Computed values

We ran scalar-relativistic r2SCAN on an isolated pair of neutral Si and Sc atoms (lowest electronic state found) and found that its energy of the next electron configuration found above the lowest (0.35 Å apart) is 0.52 eV, its energy of the next electron configuration found above the lowest (0.8 Å apart) is 0.53 eV, its energy of the next electron configuration found above the lowest (0.9 Å apart) is 0.18 eV, its energy of the next electron configuration found above the lowest (1 Å apart) is 0.84 eV, its energy of the next electron configuration found above the lowest (1.1 Å apart) is 0.06 eV and its energy of the next electron configuration found above the lowest (1.2 Å apart) is 0.41 eV.
When an isolated pair of neutral Ge and Tc atoms (lowest electronic state found) is calculated with scalar-relativistic r2SCAN, the energy of the next electron configuration found above the lowest (1.5 Å apart) is 0.02 eV, the energy of the next electron configuration found above the lowest (1.6 Å apart) is 0.41 eV and the energy of the next electron configuration found above the lowest (1.8 Å apart) is 0.52 eV.
We ran scalar-relativistic r2SCAN on an isolated pair of neutral Ar and Rh atoms (lowest electronic state found) and found that its energy of the next electron configuration found above the lowest (0.25 Å apart) is 0.05 eV, its energy of the next electron configuration found above the lowest (0.3 Å apart) is 0.03 eV, its energy of the next electron configuration found above the lowest (0.35 Å apart) is 0.32 eV, its energy of the next electron configuration found above the lowest (1 Å apart) is 0.80 eV, its energy of the next electron configuration found above the lowest (1.2 Å apart) is 0.43 eV and its energy of the next electron configuration found above the lowest (1.3 Å apart) is 0.58 eV.
We ran scalar-relativistic r2SCAN on a pair of neutral S and La atoms in vacuum (most stable electronic state found) and found that its energy of the next electron configuration found above the lowest (1.3 Å apart) is 0.16 eV, its energy of the next electron configuration found above the lowest (1.4 Å apart) is 0.28 eV, its energy of the next electron configuration found above the lowest (1.5 Å apart) is 0.06 eV, its energy of the next electron configuration found above the lowest (1.6 Å apart) is 0.38 eV, its energy of the next electron configuration found above the lowest (1.8 Å apart) is 0.71 eV and its energy of the next electron configuration found above the lowest (2 Å apart) is 0.70 eV.
We ran scalar-relativistic r2SCAN on a pair of neutral Ar and Cr atoms in vacuum (most stable electronic state found) and found that its energy of the next electron configuration found above the lowest (1.6 Å apart) is 0.36 eV, its energy of the next electron configuration found above the lowest (1.8 Å apart) is 0.20 eV, its energy of the next electron configuration found above the lowest (2 Å apart) is 0.55 eV and its energy of the next electron configuration found above the lowest (2.2 Å apart) is 0.81 eV.
We ran scalar-relativistic r2SCAN on a pair of neutral V and Tl atoms in vacuum (most stable electronic state found) and found that its energy of the next electron configuration found above the lowest (0.4 Å apart) is 0.58 eV, its energy of the next electron configuration found above the lowest (0.45 Å apart) is 0.39 eV, its energy of the next electron configuration found above the lowest (0.5 Å apart) is 0.32 eV, its energy of the next electron configuration found above the lowest (0.8 Å apart) is 0.45 eV, its energy of the next electron configuration found above the lowest (0.9 Å apart) is 0.24 eV and its energy of the next electron configuration found above the lowest (1 Å apart) is 0.01 eV.
We ran scalar-relativistic r2SCAN on an isolated pair of neutral Zr and Os atoms (lowest electronic state found) and found that its energy of the next electron configuration found above the lowest (1.4 Å apart) is 0.71 eV, its energy of the next electron configuration found above the lowest (1.5 Å apart) is 0.79 eV, its energy of the next electron configuration found above the lowest (1.6 Å apart) is 0.93 eV and its energy of the next electron configuration found above the lowest (2 Å apart) is 0.96 eV.
We ran scalar-relativistic r2SCAN on a pair of neutral N and Ir atoms in vacuum (most stable electronic state found) and found that its energy of the next electron configuration found above the lowest (0.5 Å apart) is 0.59 eV and its energy of the next electron configuration found above the lowest (0.7 Å apart) is 0.72 eV.
When a pair of neutral Al and Sr atoms in vacuum (most stable electronic state found) is calculated with scalar-relativistic r2SCAN, the energy of the next electron configuration found above the lowest (2 Å apart) is 0.30 eV, the energy of the next electron configuration found above the lowest (2.2 Å apart) is 0.71 eV, the energy of the next electron configuration found above the lowest (2.4 Å apart) is 1 eV, the energy of the next electron configuration found above the lowest (2.6 Å apart) is 0.69 eV and the energy of the next electron configuration found above the lowest (2.8 Å apart) is 0.22 eV.
We ran scalar-relativistic r2SCAN on a pair of neutral Ar and Ti atoms in vacuum (most stable electronic state found) and found that its energy of the next electron configuration found above the lowest (2.2 Å apart) is 0.21 eV, its energy of the next electron configuration found above the lowest (2.4 Å apart) is 0.17 eV, its energy of the next electron configuration found above the lowest (2.6 Å apart) is 0.14 eV, its energy of the next electron configuration found above the lowest (2.8 Å apart) is 0.10 eV and its energy of the next electron configuration found above the lowest (3 Å apart) is 0.08 eV.
We ran scalar-relativistic r2SCAN on a pair of neutral Ar and Cd atoms in vacuum (most stable electronic state found) (remark: the basis may hold a barely bound electron too tightly) and found that its energy of the next electron configuration found above the lowest (0.45 Å apart) is 0.76 eV.
When a pair of neutral He and S atoms in vacuum (most stable electronic state found) is calculated with scalar-relativistic r2SCAN, the energy of the next electron configuration found above the lowest (1.5 Å apart) is 0.82 eV, the energy of the next electron configuration found above the lowest (1.6 Å apart) is 0.16 eV, the energy of the next electron configuration found above the lowest (1.8 Å apart) is 0.77 eV, the energy of the next electron configuration found above the lowest (2 Å apart) is 0.70 eV, the energy of the next electron configuration found above the lowest (2.2 Å apart) is 0.39 eV and the energy of the next electron configuration found above the lowest (2.4 Å apart) is 0.22 eV.
We ran scalar-relativistic r2SCAN on a pair of neutral Mg and Cs atoms in vacuum (most stable electronic state found) and found that its energy of the next electron configuration found above the lowest (0.2 Å apart) is 0.15 eV, its energy of the next electron configuration found above the lowest (0.25 Å apart) is 0.33 eV, its energy of the next electron configuration found above the lowest (0.3 Å apart) is 0.32 eV, its energy of the next electron configuration found above the lowest (0.35 Å apart) is 0.03 eV, its energy of the next electron configuration found above the lowest (0.4 Å apart) is 0.24 eV and its energy of the next electron configuration found above the lowest (0.5 Å apart) is 0.24 eV.
When a pair of neutral In and Hg atoms in vacuum (most stable electronic state found) is calculated with scalar-relativistic r2SCAN, the energy of the next electron configuration found above the lowest (1.5 Å apart) is 0.15 eV, the energy of the next electron configuration found above the lowest (1.6 Å apart) is 0.57 eV, the energy of the next electron configuration found above the lowest (2.4 Å apart) is 0.86 eV, the energy of the next electron configuration found above the lowest (2.6 Å apart) is 0.62 eV and the energy of the next electron configuration found above the lowest (2.8 Å apart) is 0.43 eV.
When an isolated pair of neutral Cs and Re atoms (lowest electronic state found) is calculated with scalar-relativistic r2SCAN, the energy of the next electron configuration found above the lowest (1.5 Å apart) is 0.02 eV, the energy of the next electron configuration found above the lowest (1.6 Å apart) is 0.01 eV, the energy of the next electron configuration found above the lowest (1.8 Å apart) is 0.40 eV, the energy of the next electron configuration found above the lowest (2 Å apart) is 0.58 eV, the energy of the next electron configuration found above the lowest (2.2 Å apart) is 0.05 eV and the energy of the next electron configuration found above the lowest (2.4 Å apart) is 0.36 eV.
We ran scalar-relativistic r2SCAN on an isolated pair of neutral S and Cr atoms (lowest electronic state found) and found that its energy of the next electron configuration found above the lowest (1.2 Å apart) is 0.03 eV, its energy of the next electron configuration found above the lowest (1.3 Å apart) is 0.11 eV, its energy of the next electron configuration found above the lowest (1.4 Å apart) is 0.02 eV, its energy of the next electron configuration found above the lowest (1.5 Å apart) is 0.25 eV and its energy of the next electron configuration found above the lowest (1.6 Å apart) is 0.52 eV.
We ran scalar-relativistic r2SCAN on an isolated pair of neutral Ar and La atoms (lowest electronic state found) and found that its energy of the next electron configuration found above the lowest (2.6 Å apart) is 0.03 eV, its energy of the next electron configuration found above the lowest (2.8 Å apart) is 0.01 eV, its energy of the next electron configuration found above the lowest (3 Å apart) is 0.01 eV, its energy of the next electron configuration found above the lowest (3.25 Å apart) is 0.02 eV and its energy of the next electron configuration found above the lowest (3.5 Å apart) is 0.02 eV.
We ran scalar-relativistic r2SCAN on an isolated pair of neutral Zr and Sb atoms (lowest electronic state found) and found that its energy of the next electron configuration found above the lowest (0.8 Å apart) is 0.89 eV, its energy of the next electron configuration found above the lowest (1.1 Å apart) is 0.76 eV, its energy of the next electron configuration found above the lowest (1.3 Å apart) is 0.90 eV, its energy of the next electron configuration found above the lowest (1.5 Å apart) is 0.78 eV, its energy of the next electron configuration found above the lowest (1.6 Å apart) is 0.05 eV and its energy of the next electron configuration found above the lowest (1.8 Å apart) is 0.20 eV.
We ran scalar-relativistic r2SCAN on an isolated pair of neutral Ca and As atoms (lowest electronic state found) and found that its energy of the next electron configuration found above the lowest (0.2 Å apart) is 0.68 eV, its energy of the next electron configuration found above the lowest (0.25 Å apart) is 0.60 eV, its energy of the next electron configuration found above the lowest (0.45 Å apart) is 0.04 eV, its energy of the next electron configuration found above the lowest (0.5 Å apart) is 0.67 eV, its energy of the next electron configuration found above the lowest (0.6 Å apart) is 0.01 eV and its energy of the next electron configuration found above the lowest (0.7 Å apart) is 0.50 eV.
We ran scalar-relativistic r2SCAN on a pair of neutral Li and In atoms in vacuum (most stable electronic state found) and found that its energy of the next electron configuration found above the lowest (2 Å apart) is 0.13 eV, its energy of the next electron configuration found above the lowest (2.2 Å apart) is 0.43 eV and its energy of the next electron configuration found above the lowest (2.4 Å apart) is 0.36 eV.
We ran scalar-relativistic r2SCAN on an isolated pair of neutral Mg and Os atoms (lowest electronic state found) and found that its energy of the next electron configuration found above the lowest (1.4 Å apart) is 0.44 eV, its energy of the next electron configuration found above the lowest (1.5 Å apart) is 0.87 eV, its energy of the next electron configuration found above the lowest (1.6 Å apart) is 0.57 eV, its energy of the next electron configuration found above the lowest (1.8 Å apart) is 0.01 eV, its energy of the next electron configuration found above the lowest (2 Å apart) is 0.52 eV and its energy of the next electron configuration found above the lowest (2.2 Å apart) is 0.41 eV.
We ran scalar-relativistic r2SCAN on an isolated pair of neutral Zn and Tl atoms (lowest electronic state found) and found that its energy of the next electron configuration found above the lowest (1.6 Å apart) is 0.49 eV, its energy of the next electron configuration found above the lowest (2.4 Å apart) is 0.78 eV and its energy of the next electron configuration found above the lowest (2.6 Å apart) is 0.53 eV.
We ran scalar-relativistic r2SCAN on a pair of neutral Ti and Ga atoms in vacuum (most stable electronic state found) and found that its energy of the next electron configuration found above the lowest (0.6 Å apart) is 0.18 eV, its energy of the next electron configuration found above the lowest (0.7 Å apart) is 0.78 eV, its energy of the next electron configuration found above the lowest (0.8 Å apart) is 0.51 eV, its energy of the next electron configuration found above the lowest (0.9 Å apart) is 0.27 eV, its energy of the next electron configuration found above the lowest (1 Å apart) is 0.50 eV and its energy of the next electron configuration found above the lowest (1.1 Å apart) is 0.07 eV.
We ran scalar-relativistic r2SCAN on an isolated pair of neutral Fe and Ta atoms (lowest electronic state found) and found that its energy of the next electron configuration found above the lowest (0.3 Å apart) is 0.74 eV, its energy of the next electron configuration found above the lowest (0.4 Å apart) is 0.38 eV, its energy of the next electron configuration found above the lowest (0.45 Å apart) is 0.17 eV, its energy of the next electron configuration found above the lowest (0.6 Å apart) is 0.07 eV, its energy of the next electron configuration found above the lowest (0.7 Å apart) is 0.29 eV and its energy of the next electron configuration found above the lowest (0.8 Å apart) is 0.49 eV.
When an isolated pair of neutral Ca and Br atoms (lowest electronic state found) is calculated with scalar-relativistic r2SCAN, the energy of the next electron configuration found above the lowest (1.2 Å apart) is 0.12 eV and the energy of the next electron configuration found above the lowest (1.3 Å apart) is 0.20 eV.
When an isolated pair of neutral Si and In atoms (lowest electronic state found) is calculated with scalar-relativistic r2SCAN, the energy of the next electron configuration found above the lowest (0.3 Å apart) is 0.81 eV, the energy of the next electron configuration found above the lowest (0.45 Å apart) is 0.36 eV, the energy of the next electron configuration found above the lowest (0.5 Å apart) is 0.54 eV, the energy of the next electron configuration found above the lowest (0.6 Å apart) is 0.71 eV, the energy of the next electron configuration found above the lowest (0.9 Å apart) is 0.25 eV and the energy of the next electron configuration found above the lowest (1 Å apart) is 0.33 eV.
We ran scalar-relativistic r2SCAN on an isolated pair of neutral Mg and Bi atoms (lowest electronic state found) and found that its energy of the next electron configuration found above the lowest (2.4 Å apart) is 0.17 eV and its energy of the next electron configuration found above the lowest (2.6 Å apart) is 0.18 eV.
When a pair of neutral Br and Sb atoms in vacuum (most stable electronic state found) is calculated with scalar-relativistic r2SCAN, the energy of the next electron configuration found above the lowest (0.3 Å apart) is 0.98 eV, the energy of the next electron configuration found above the lowest (0.35 Å apart) is 0.04 eV, the energy of the next electron configuration found above the lowest (0.4 Å apart) is 0.13 eV, the energy of the next electron configuration found above the lowest (0.6 Å apart) is 0.14 eV and the energy of the next electron configuration found above the lowest (0.7 Å apart) is 0.82 eV.
When a pair of neutral Mg and K atoms in vacuum (most stable electronic state found) is calculated with scalar-relativistic r2SCAN, the energy of the next electron configuration found above the lowest (1.2 Å apart) is 0.37 eV, the energy of the next electron configuration found above the lowest (1.3 Å apart) is 0.39 eV, the energy of the next electron configuration found above the lowest (1.4 Å apart) is 0.42 eV, the energy of the next electron configuration found above the lowest (1.5 Å apart) is 0.45 eV, the energy of the next electron configuration found above the lowest (1.6 Å apart) is 0.46 eV and the energy of the next electron configuration found above the lowest (1.8 Å apart) is 0.42 eV.
We ran scalar-relativistic r2SCAN on a pair of neutral Ni and Sb atoms in vacuum (most stable electronic state found) and found that its energy of the next electron configuration found above the lowest (0.3 Å apart) is 0.52 eV, its energy of the next electron configuration found above the lowest (0.7 Å apart) is 0.48 eV, its energy of the next electron configuration found above the lowest (0.9 Å apart) is 0.52 eV, its energy of the next electron configuration found above the lowest (1.1 Å apart) is 0.35 eV, its energy of the next electron configuration found above the lowest (1.2 Å apart) is 0.40 eV and its energy of the next electron configuration found above the lowest (1.4 Å apart) is 0.42 eV.
When an isolated pair of neutral As and Nb atoms (lowest electronic state found) is calculated with scalar-relativistic r2SCAN, the energy of the next electron configuration found above the lowest (0.3 Å apart) is 0.71 eV, the energy of the next electron configuration found above the lowest (0.35 Å apart) is 0.57 eV, the energy of the next electron configuration found above the lowest (0.4 Å apart) is 0.90 eV, the energy of the next electron configuration found above the lowest (0.45 Å apart) is 0.12 eV, the energy of the next electron configuration found above the lowest (1 Å apart) is 0.57 eV and the energy of the next electron configuration found above the lowest (1.1 Å apart) is 0.28 eV.
We ran scalar-relativistic r2SCAN on a pair of neutral Ca and Ba atoms in vacuum (most stable electronic state found) and found that its energy of the next electron configuration found above the lowest (2.6 Å apart) is 0.50 eV, its energy of the next electron configuration found above the lowest (2.8 Å apart) is 0.48 eV, its energy of the next electron configuration found above the lowest (3 Å apart) is 0.45 eV and its energy of the next electron configuration found above the lowest (3.25 Å apart) is 0.17 eV.